We ran LDA (VWN) on AuAl [#62] and found that its DOS near EF (about ±0.4 eV) is 0.240 states/eV per atom.
We ran HSE06 on the point defect O(C) (next to 3 Nb and 3 V) in TaNb4VC3 [#156] (1 of 12 replaced) and found that its DOS near EF (about ±0.4 eV) is 0.307 states/eV per atom.